Computed values

| Crystal | Symmetry | Method | Result |
|---|---|---|---|
| LaMoN3 | Pm, No. 6 | r²SCAN shifted to the HSE06 gap | direct absorption edge (α = 10 μm⁻¹) 2.40 eV |
| NiMoO(PO4)2 | Pnma, No. 62 | r²SCAN+U shifted to the HSE06 gap | direct absorption edge (α = 10 μm⁻¹) 2.80 eV |
| C14H11FN2OS | P-1, No. 2 | r²SCAN+rVV10 shifted to the HSE06 gap | direct absorption edge (α = 10 μm⁻¹) 3.93 eV |
| NiMnO(BO3) | Pc, No. 7 | r²SCAN+U shifted to the HSE06 gap | direct absorption edge (α = 10 μm⁻¹) 3.06 eV |
| Fr2NaAmI6 | Fm-3m, No. 225 | r²SCAN+rVV10 shifted to the HSE06 gap | direct absorption edge (α = 10 μm⁻¹) 5.10 eV |
| KGeAsSe3 | P21/m | r²SCAN+rVV10 shifted to the HSE06 gap | direct absorption edge (α = 10 μm⁻¹) 1.63 eV |
| RbCuTe | P-6m2, No. 187 | r²SCAN+rVV10 shifted to the HSE06 gap | direct absorption edge (α = 10 μm⁻¹) 2.89 eV; α_dir(589 nm) 4.9 per μm |
| K2PbCeS4 | P2/m, No. 10 | r²SCAN+rVV10 shifted to the HSE06 gap | direct absorption edge (α = 10 μm⁻¹) 2.55 eV; α_dir(589 nm) 6.3 per μm |